Computed values

- orthorhombic tellurium disulfide(001) surface (P2_12_12_1): r2SCAN+D4 IP 5.49 eV
- rhombohedral BiInSe2(0001) surface (R-3m): r2SCAN+rVV10 IP 4.52 eV
- Cs3Au3Bi2 (Cmcm), (100) surface: r²SCAN IP 2.11 eV
- orthorhombic potassium metavanadate(120) surface (Pbcm): r²SCAN IP 7.17 eV